DFT results

Ge–As–Se glass (47 at.% Ge, 8 at.% As and 45 at.% Se) by r2SCAN+rVV10 (remark: a learned potential made the glass; this method failed its lab check; its conductivities tend to be low) => Allen-Feldman thermal conductivity (100 K) 0.185 W/(m K), Allen-Feldman thermal conductivity (150 K) 0.200 W/(m K), Allen-Feldman thermal conductivity (200 K) 0.206 W/(m K), Allen-Feldman thermal conductivity (250 K) 0.209 W/(m K), Allen-Feldman thermal conductivity (400 K) 0.212 W/(m K), Allen-Feldman thermal conductivity (500 K) 0.213 W/(m K)
C:H glass (28 at.% H, density 2.498 g/cm³) by r2SCAN+rVV10 (remark: a learned potential made the glass; the glass is under strong stress; this method failed its lab check; its conductivities tend to be low) => Allen-Feldman thermal conductivity (600 K) 2.65 W/(m K)
amorphous Si60H21N19 at 2.312 g/cm³ by r2SCAN with HSE06's shift (remark: a learned potential made the glass; this method failed a lab check: refractive index) => refractive index at 633 nm 3.194
amorphous Hf83Zr17 oxide by r2SCAN+rVV10 (remark: a learned potential made the glass) => density 8.784 g/cm³, Young's modulus 148.581 GPa, mean coordination of the cations 6.510, mean bond length 2.108 Å, formation energy -3.711 eV/atom
Ge–Te–S glass (20 at.% Ge, 52 at.% Te and 28 at.% S) by r2SCAN+rVV10 (remark: a learned potential made the glass; its conductivities tend to be high) => Cahill-Pohl minimum thermal conductivity at 300 K 0.26 W/(m K), Cahill-Pohl minimum thermal conductivity at high temperature 0.27 W/(m K), longitudinal speed of sound 2.31 km/s, transverse speed of sound 1.28 km/s
amorphous Ta74Si26 oxide by r2SCAN+rVV10 (remark: a learned potential made the glass) => density 5.867 g/cm³, Young's modulus 73.075 GPa, mean coordination of the cations 5.011, mean bond length 1.872 Å, formation energy -2.982 eV/atom
Si-Y-Ca-O-N glass (cation ratio Si:Y:Ca = 55:36:9, N/(N+O) = 0.53) by r2SCAN+rVV10 (remark: a learned potential made the glass) => Cahill-Pohl minimum thermal conductivity at 300 K 1.2 W/(m K), Cahill-Pohl minimum thermal conductivity at high temperature 1.4 W/(m K), longitudinal speed of sound 6.68 km/s, transverse speed of sound 3.62 km/s
Si–As–Te–Se glass (23 at.% Si, 11 at.% As, 8 at.% Te and 58 at.% Se) by r2SCAN+rVV10 (remark: a learned potential made the glass) => electronic dielectric constant 5.35, static dielectric constant 6.86
Sn0.53Ga0.38Zn0.09Ox glass by r2SCAN+rVV10 (remark: a learned potential made the glass) => Cahill-Pohl minimum thermal conductivity at 300 K 1.0 W/(m K), Cahill-Pohl minimum thermal conductivity at high temperature 1.2 W/(m K), longitudinal speed of sound 5.48 km/s, transverse speed of sound 2.80 km/s
Si-B-O-N glass (cation ratio Si:B = 83:17, N/(N+O) = 0.6) by r2SCAN+rVV10 (remark: a learned potential made the glass; the cells have voids) => electronic dielectric constant 3.23, static dielectric constant 6.16
glassy Mg–Ni–Al (60 at.% Mg, 21 at.% Ni and 19 at.% Al) by DFT-r2SCAN (remark: a learned potential made the glass) => Kubo-Greenwood resistivity at 300 K 92.1 μΩ cm
Ge–Te–S glass (34 at.% Ge, 11 at.% Te and 55 at.% S) by r2SCAN with HSE06's shift (remark: a learned potential made the glass) => refractive index at 1550 nm 2.382